r2SCAN gives interstitial H paired with Mn substituting for Al in cubic Al (aluminum) (Fm-3m, cubic) (separated by 1.70 Å, 4 host atoms adjacent to both, 5 Al around H, 108-site supercell) (remark: the functionals find different magnetic states) a magnetic moment of Mn of 3.02 μB and a magnetic moment of H of 0.02 μB.
HSE06 ΔSCF on r2SCAN+rVV10 geometries gives a surface Si atom (bonded to 3 Si, and to O of the adsorbate; 0.2 Å below the adsorbate-free surface's top heavy atom) beside reacted SiMe3(OMe) (split into C3H9OSi (on Si) and CH3 (on Si)) on bare Si(100), with buckled dimers (p(2×2)) (coverage 0.85 per nm²) (remark: its lab check passed, but had no case like this; other products may be lower) a core-level Si 2p3/2 binding energy (from the vacuum level of the adsorbate-free surface, calibrated to one measured line) of 105.30 eV and a core-level Si 2p3/2 binding-energy shift (relative to the substrate's own line) of 1.00 eV.